DFT results

crystal & symmetry & system & method & remark & result \\
\hline
solution-phase reaction B(OH)₂(NHBH₂) + HF → BH₂(NH₂) + BF(OH)₂ (solvent: water) & - & 1 mol dm⁻³ in pure water, undissociated forms, no explicit solvent & r2SCAN-D4/SMD//B3LYP-D4 & ωB97M-V favors borates' fluorination far too much, to judge by measurements; the continuum hydrates HF too weakly & Gibbs energy of reaction at 25 °C -64.5 kJ/mol \\
a free-standing (100) film of 8 cation layers cut from rutile (P42/mnm) GeO2 & - & bare & r2SCAN+rVV10 & the same calculation in HSE06 missed its lab check; the k-mesh can miss a band edge & ionisation energy (from the bulk band edge, mean of both faces) 8.64 eV \\
single Co adatom on the Co_0.75Mg_0.25 surface alloy on Co(0001) (alloyed in the top layer only) & - & - & r2SCAN+rVV10 & this method missed its lab check on metal adatoms; the added element's arrangement is assumed & adsorption energy from the free atom (negative if bound) -4.259 eV \\
PtAl₂ & Fm-3m & cubic fluorite, shear plane (001), shear direction [100], all other σij = 0 & RPBE & past the first instability in r2SCAN & true shear stress (at 9.6% shear strain) 2.97 GPa; true shear stress (at 10.5% shear strain) 2.93 GPa; true shear stress (at 14% shear strain) 1.61 GPa \\
isolated Ca⁰–Y⁰ atom pair & - & unrestricted formalism, lowest electronic state obtained & scalar-relativistic r2SCAN & - & net number of unpaired spins (1.2 Å apart) 3; net number of unpaired spins (1.3 Å apart) 3; net number of unpaired spins (1.4 Å apart) 3; net number of unpaired spins (1.5 Å apart) 3; net number of unpaired spins (1.6 Å apart) 3; net number of unpaired spins (1.8 Å apart) 3 \\
monolayer MoS2, after adsorbing 1.4 F per nm² & - & reaction 1/2 F2(g) → F(surface), 1.40 nm² cell & RPBE//r2SCAN+rVV10 & not checked against measurements & mean reaction energy (from zero up to this coverage) -0.54 eV \\
the reaction Ta(NH3)I3* → Ta(NH2)(HI)I2* on N-terminated ε-TaN(10-11) & - & - & harmonic transition-state theory on optB88-vdW//rev-vdW-DF2 & the same calculation in rev-vdW-DF2 missed its lab check on barriers; only an estimate, as no saddle converged & log10 of the forward rate constant in s⁻¹ (200 °C) -8.7; log10 of the forward rate constant in s⁻¹ (300 °C) -4.7; log10 of the forward rate constant in s⁻¹ (400 °C) -1.9; log10 of the backward rate constant in s⁻¹ (300 °C) 6.4 \\
the reaction RuCl4* + Si* → RuCl3* + SiCl* on Ru(0001) & - & - & r2SCAN+rVV10//rev-vdW-DF2 & the same calculation in rev-vdW-DF2 missed its lab check; close to its periodic image, so may depend on the cell's size & activation barrier from the separately adsorbed reactants 1.11 eV \\
a-InGaZnO₄ at a low density of 4.75 g/cm³ & - & In atom (neighbours O at 2.02, 2.09, 2.10 and 2.16 Å; nearest metal In at 3.23 Å; 2.33 Å from the defect) at an O vacancy (charge +1; the missing O was bonded to 3 In and 1 Ga; nearest metals In at 2.0 Å, In at 2.3 Å, In at 2.5 Å, Ga at 2.7 Å and Zn at 3.5 Å) & DFT (r2SCAN) & a learned potential made the glass; this form is never the stable one in HSE06 & net s spin on the atom (in its PAW sphere) 0.018 electrons; net p spin on the atom (in its PAW sphere) 0.013 electrons; net d spin on the atom (in its PAW sphere) 0.007 electrons \\
initially clean, siloxane-terminated α-quartz SiO₂(0001) surface after adsorption of 2.8 HF molecules per nm² & - & 1.44 nm² supercell & RPBE//r2SCAN+rVV10 & a rebuilt layer, which a real surface needn't reach & shift of the vacuum level from the unmodified surface (against the potential deep in the slab) 0.12 eV \\
benzene adsorbed on fluorinated α-Al2O3(0001), with 15.3 bridging F per nm² & - & 0.73 intact molecules per nm² & ωB97M-V//r2SCAN+rVV10 & not checked against measurements & adsorption energy (negative if bound) -0.41 eV \\
InP & - & arsenic substituting for indium, charge q = 0, n_def = 1×10²⁰ cm⁻³ & r2SCAN + T-matrix and Boltzmann transport & this method missed its lab check & lattice thermal conductivity at 300 K (with only the defect's mass change) 48.2 W/(m K); lattice thermal conductivity at 300 K (with only the defect's force-constant change) 18.1 W/(m K) \\